Simulation summary

When the reaction PH3(g) → PH2* + H* (dissociative adsorption; PH2 goes to the Al atom and H to the N atom) at two bonded surface atoms (bare Al and bare N) on bare AlN(101̄0) (cell area 1.23 nm²) is calculated with r2SCAN+rVV10 (remark: charges from the smooth valence density), the total Bader charge of the atoms that came from the gas (at the transition state) is -0.21 e and the total Bader charge of the atoms that came from the gas (with the products adsorbed) is -0.33 e.

We ran r2SCAN+rVV10 on the etch step *GaCl2 + Cl2(g) → *GaCl2-Cl + Cl (on 1 P), where Cl is shared with Ga (Cl2 splitting its Cl-Cl bond; once the site has reacted with 2 Cl2) on clean GaP(110) (cell area 1.25 nm²) (remark: charges from the smooth valence density) and found that its total Bader charge of the atoms that came from the gas (with the products adsorbed) is -1.14 e.

When the reaction Ga(C2H5)3(g) → Ga(C2H5)2* + C2H5* (dissociative adsorption; Ga(C2H5)2 goes to the P atom and C2H5 to the In atom) at two bonded surface atoms (bare In and bare P) on clean InP(110) (1.47 nm² cell) is calculated with r2SCAN+rVV10 (remark: charges from the smooth valence density), the total Bader charge of the atoms that came from the gas (at the transition state) is 0.00 e and the total Bader charge of the atoms that came from the gas (with the products adsorbed) is 0.02 e.

We ran r2SCAN+rVV10 on the etch step (*N)2SiF2 + CF4(g) → (*N)SiF3 + *N(CF3) (CF4 breaking the Si-N back bond; once the site has reacted with 1 HF; the site also has a dative bond to *NH2) on β-Si₃N₄(0001) with a mixed termination of 6.0 NH and 6.0 F per nm² (cell area 1.50 nm²) (remark: charges from the smooth valence density) and found that its total Bader charge of the atoms that came from the gas (at the transition state) is -0.30 e and its total Bader charge of the atoms that came from the gas (with the products adsorbed) is -0.59 e.